First-principles data

crystal; space group; system; functional; computed band gap [eV]
InScY2N4; I4/mmm, no. 139; under biaxial strain of +2% in the (110) plane; PBE0; 1.65
SnZnAg6; Pmm2, no. 25; pressure: 5 GPa; PBEsol; 0.00
CrN; I4/mmm, no. 139; -2.4% uniaxial deformation along [110], cell otherwise fixed; revPBE; 0.00
SbBN2; Cmm2, no. 35; lattice fixed to that of AlBN2; LDA; 0.00
HfGeZr2O8; P1, no. 1; +1.5% strain applied along the [100] axis; HSE06@PBE; 5.70
GaScTe3; P3m1, no. 156; lattice fixed to that of ScInTe3; HSE06; 0.55
Bi2AsTe3; P-3m1; -; PBEsol; 0.00
GeSi2; Cm, no. 8; -2% strain applied along the [100] axis; HSE06@PBE; 0.74
Ga3B3N4P2; P3m1, no. 156; -; vdW-DF-cx; 0.00
VW3S8; Pmm2, no. 25; +1.2% shear, axes [001] and [100]; PBE+D3(BJ); 0.00
W2Ta3C5; I4/mmm, no. 139; under biaxial strain of -1.6% in the (001) plane; PBE; 0.00
BaPbSn2O6; P4/mmm; +3.6% shear strain between [110] and [001]; PBEsol; 1.17